Calculated properties

We ran DFT-r2SCAN on a phosphorus substitutional on sulfur (site 3 of 3) in Ag₂SrGeS₃Se in P1 (1-in-12 replacement) and found that its ΔE_sub is 1.58 eV.
We ran DFT-HSE06 on a zirconium substitutional on titanium in Nb₃TiC₂As₂ in P3m1 (1-in-4 replacement) and found that its ΔE_sub is -0.02 eV.
We ran SevenNet-l3i5+D3(BJ) (machine-learned potential) on a carbon substitutional on nitrogen in BeCa₂N₂ in I4/mmm (1-in-10 replacement) and found that its ΔE_sub is 4.00 eV.
When a silicon substitutional on gallium in GaLa₃ in P6₃/mmc (1-in-6 replacement) is calculated with MS1 (remark: doubtful: it includes the strain energy of another functional's geometry), the ΔE_sub is 0.07 eV.